First-principles data

compound; symmetry; case; method; remark; result
AlN; -; B(Al)–Ge(Al) complex, q = 0, S = 1/2, approximately C1 symmetry; PBEsol on HSE06 geometries; this charge is never the stable one; "integrated spin density summed over all Al sites 0.17 electrons; integrated spin density summed over all B sites 0.02 electrons; integrated spin density summed over all Ge sites 0.26 electrons; integrated spin density summed over all N sites 0.55 electrons"
clean Cu(111) surface; -; O atom (bonded to C and Sn, and to 2 Cu of the surface) of intact adsorbed Sn(OMe)4, adsorbed at a surface density of 1.14 × 10¹⁴ per cm²; r²SCAN+rVV10; partly dissociated, with a bond stretched by over 18%; "bonded O–C distance 1.43 angstrom; bonded O–Sn distance 2.33 angstrom; shortest O–Cu_surf bond distance 2.08 angstrom; longest O–Cu bond length to the surface 2.16 angstrom; vertical offset Δz from the highest non-H atom of the pre-adsorption surface 1.8 angstrom"
MeOH adsorbed on bare 4H-SiC(11-20); -; molecular adsorption, coverage 0.93 nm⁻²; r²SCAN+rVV10; at best metastable, as a reacted form is lower in r2SCAN+rVV10; "net atoms-in-molecules (Bader) charge on the adsorbate -0.11 e; vacuum energy level shift on adsorption -0.77 eV"
(-111) face of monoclinic-phase HfO2 hydroxylated to 2.3 terminal and 2.3 bridging OH nm⁻² with 2.3 coadsorbed H2O nm⁻²; -; "surface Hf atom (bonded to 6 O; 2.3 Å below the adsorbate-free surface's top heavy atom) beside intact adsorbed Hf(NEtMe)4, adsorbed at a surface density of 0.76 × 10¹⁴ per cm²"; PBEsol ΔSCF on r²SCAN+rVV10 geometries; "its lab check passed, but had no case like this; its calibration, in a metal, may not carry over; at best metastable, as a reacted form is lower; a bond of the surface opens; less sure for a transition metal in a compound"; Hf 4f7/2 BE (vs. E_vac of the adsorbate-free surface, one-point calibration to experiment) 20.54 eV
the reaction Rh(C2H4)2(acac)* → Rh(CH3C(O)CHC(CH2)O)(C2H4)2* + H* on Rh(111) precovered with 1.3 acac per nm²; -; 1.57 nm² cell, acac: acetylacetonate; rev-vdW-DF2; "this method missed its lab check on clean surfaces' barriers; any barrier to entering the layer is left out"; ETS − E(gas-phase reactant) -1.75 eV
rutile SnO2; P42/mnm; Fe on Sn's site, net spin 3 μB at charge +1 and 4 μB at charge 0; HSE06; "a lower electronic state was found; such values missed their lab check"; emission linewidth at 0 K for electron capture by the +1 charge state 0.57 eV
GaN; -; Mn(Ga)–P(N) complex, charge 0, spin 2, about C3v symmetry, nucleus: Ga with 4 N at 1.93 to 1.98 Å, 2.86 Å from the atom with the most spin, mean of 3 alike; DD-PBE0 on HSE06 geometries; the sign means little, as η is near 1; ⁶⁹Ga quadrupolar coupling constant CQ 8.21 MHz
SiO2 on the polar faces of 4H-SiC; -; "Si atom (bonded to 2 O at 1.59 to 1.92 Å and 2 C at 1.86 to 1.87 Å; 1.9 Å from the defect's centre; 0.6 Å into the 4H-SiC from the interface at the Si face (0001) of 4H-SiC) at a C vacancy (charge +2; 1.3 Å into the 4H-SiC from the interface at the Si face (0001) of 4H-SiC) in a stack"; HSE06 ΔSCF; "atoms' shifts narrowly missed their lab check; one small model of the interface; atoms move off their sites; the frozen core made Si's shifts 12% too large in test molecules"; Si 2p XPS peak shift toward higher binding energy relative to the mean line inside defect-free 4H-SiC 2.71 eV